Relaxed structures from a DFT study of the aqueous oxidation of the Ge-Se bond of GeH2(OH)-SeGeH3 (a cluster model of GeSe) by H2O2; 3 further explicit waters, multistep oxidation

They can include metastable forms and fragments. Learned potentials proposed many of the starting structures.

The reactants' complex (2 Ge, 14 H, 6 O and 1 Se atoms, singlet), relaxed in B3LYP-D4 in a continuum of water:
23
pbc="F F F"
O 1.284 -1.393 0.067
Ge 2.476 -0.118 -0.417
Se 1.524 2.063 -0.287
Ge 0.11 1.947 -2.228
O -0.658 1.118 2.838
O -1.197 1.419 1.538
O -0.859 -1.697 -1.555
O -2.586 -0.638 0.279
O 0.077 -1.408 2.467
H 0.544 -1.496 -0.591
H 2.907 -0.398 -1.864
H 3.577 -0.195 0.644
H 0.72 0.921 -3.195
H 0.102 3.362 -2.824
H -1.298 1.525 -1.782
H -0.381 0.157 2.744
H -0.392 1.636 1.004
H -1.526 -1.296 -0.941
H -0.845 -1.115 -2.33
H -2.775 -1.324 0.937
H -2.088 0.055 0.772
H 0.565 -1.411 1.599
H 0.72 -1.714 3.124

The products' complex (2 Ge, 14 H, 6 O and 1 Se atoms, singlet), relaxed in B3LYP-D4 in a continuum of water:
23
pbc="F F F"
O 0.675 -0.981 2.932
Ge 0.753 -2.464 1.901
Se 2.318 1.168 0.745
Ge 0.229 2.354 0.909
O 1.926 0.059 -0.681
O -2.032 0.99 -1.882
O 0.558 1.221 -2.706
O -2.114 -1.187 -0.245
O 0.432 -1.954 0.195
H 1.248 -0.285 2.55
H 2.175 -3.028 1.868
H -0.368 -3.366 2.421
H 0.436 3.263 2.131
H -0.892 1.333 1.133
H 0.002 3.167 -0.375
H 1.37 -0.701 -0.336
H -1.097 1.09 -2.197
H 1.089 0.795 -1.984
H 0.74 0.695 -3.499
H -2.627 -1.862 -0.714
H -2.106 -0.4 -0.85
H -0.517 -1.693 0.038
H -2.2 1.786 -1.354

An intermediate (2 Ge, 14 H, 6 O and 1 Se atoms, singlet), relaxed in B3LYP-D4 in a continuum of water:
23
pbc="F F F"
O -0.577 1.181 0.59
Ge -2.213 0.782 0.176
Se -2.296 -1.634 -0.598
Ge -0.639 -1.558 -2.422
O -1.355 -2.511 0.671
O 2.863 -0.679 -0.258
O 0.644 -1.025 1.427
O 1.361 1.418 -1.17
O -0.094 2.471 2.871
H 0.587 1.367 -0.525
H -2.763 1.452 -1.094
H -3.173 0.725 1.375
H -0.953 -2.803 -3.255
H 0.709 -1.613 -1.71
H -0.936 -0.242 -3.145
H -0.533 -1.968 0.928
H 3.625 -0.34 0.235
H 1.461 -1.052 0.879
H 0.216 -0.156 1.168
H 2.408 0.126 -0.617
H 1.749 2.295 -1.036
H -0.297 1.976 2.025
H 0.208 1.787 3.486

An intermediate (2 Ge, 14 H, 6 O and 1 Se atoms, singlet), relaxed in B3LYP-D4 in a continuum of water:
23
pbc="F F F"
O -1.195 -0.205 -0.052
Ge -0.995 -0.024 -1.897
Se -2.331 2.22 -1.835
Ge -0.697 3.472 -0.667
O -0.589 -2.782 -1.156
O 0.118 -1.679 -1.781
O 2.316 -1.404 -0.366
O 0.668 -1.511 3.498
O 0.935 -0.109 1.32
H 2.952 -0.86 -0.858
H -2.088 -0.711 -2.724
H 0.286 0.649 -2.412
H 0.706 2.97 -1.073
H -0.841 4.963 -1.03
H -0.861 3.308 0.859
H -0.828 -2.415 -0.283
H -1.866 0.424 0.261
H 1.53 -1.532 -0.984
H 0.189 -2.343 3.347
H 0.147 -1.044 4.172
H 1.593 -0.611 0.695
H 0.037 -0.114 0.801
H 0.814 -0.661 2.164

An intermediate (2 Ge, 14 H, 6 O and 1 Se atoms, singlet), relaxed in B3LYP-D4 in a continuum of water:
23
pbc="F F F"
O 0.61 -0.833 1.946
Ge -0.752 -1.397 0.919
Se -0.051 -0.932 -1.41
Ge -2.27 -1.279 -2.415
O 0.066 0.813 -1.471
O 2.384 1.543 -0.251
O 3.096 -1.013 0.74
O -1.445 2.168 0.222
O 0.705 1.864 1.958
H 1.565 1.29 -0.755
H -0.804 -2.921 1.04
H -2.027 -0.603 1.215
H -2.086 -0.741 -3.837
H -2.524 -2.788 -2.352
H -3.242 -0.448 -1.571
H -0.931 1.623 -0.447
H 2.753 0.679 0.036
H 2.217 -1.055 1.188
H 3.034 -1.658 0.018
H -2.185 1.601 0.487
H 0.619 0.163 2.029
H 1.394 1.875 1.251
H -0.126 2.049 1.458

An intermediate (2 Ge, 14 H, 6 O and 1 Se atoms, singlet), relaxed in B3LYP-D4 in a continuum of water:
23
pbc="F F F"
O -1.397 1.044 1.902
Ge -1.599 1.185 0.153
Se -1.756 -1.165 -0.695
Ge -1.87 -0.66 -3.104
O -0.003 -1.623 -0.731
O 2.473 1.572 0.791
O 0.806 -2.096 1.656
O 1.968 0.206 -1.579
O 0.945 0.307 2.481
H -0.425 0.757 2.175
H -0.376 1.753 -0.569
H -2.981 1.758 -0.164
H -1.367 -1.966 -3.719
H -0.944 0.54 -3.303
H -3.355 -0.373 -3.321
H 0.283 -1.847 0.233
H 2.127 2.475 0.735
H 0.138 -2.562 2.182
H 0.873 -1.145 2.063
H 1.244 -0.405 -1.33
H 2.152 0.711 -0.752
H 1.89 1.108 1.483
H 1.172 0.429 3.414

A reactant or product on its own (2 Ge, 6 H, 2 O and 1 Se atoms, singlet), relaxed in B3LYP-D4 in a continuum of water:
11
pbc="F F F"
O -1.263 0.656 1.407
Ge 0.5 0.843 1.754
O 1.346 1.017 0.152
Se 1.766 -0.496 -0.832
Ge -0.345 -0.842 -1.936
H -1.475 -0.227 1.063
H 0.633 2.209 2.422
H 1.035 -0.411 2.453
H -1.374 -1.409 -0.943
H -0.019 -1.854 -3.045
H -0.803 0.513 -2.497
